Simulation summary

* intermetallic Ca5Hg3 in Fmmm, In atom occupying a Hg lattice site (In_Hg) (9-fold site), 1 of 12 replaced: DFT (PBEsol) density of states N(E) averaged over approximately EF ± 0.4 eV 0.904 states/eV per atom
* intermetallic BaZnAl2 in R-3m, (11-20) slab, 8.6 Å thick film: r2SCAN meta-GGA surface formation energy 0.65 J/m^2